DFT results

r2SCAN+rVV10 gives KMgSbTe$_{3}$ [P2$_{1}$/m] a potassium 3p occupation number per atom of 6.0, an occupied K 3p band centre relative to the VBM of -14.08 eV, an antimony 5s occupation number per atom of 1.9, an occupied Sb 5s band centre relative to the VBM of -8.37 eV, an antimony 5p occupation number per atom of 2.7 and a tellurium 5s occupation number per atom of 1.9. r2SCAN+rVV10 gives C$_{23}$H$_{13}$NO$_{2}$ [P2$_{1}$/m] a carbon 2p occupation number per atom of 2.7, an occupied C 2p band centre relative to the VBM of -4.88 eV, a hydrogen 1s occupation number per atom of 0.7, an occupied H 1s band centre relative to the VBM of -5.74 eV, an oxygen 2p occupation number per atom of 4.5 and an occupied O 2p band centre relative to the VBM of -3.55 eV.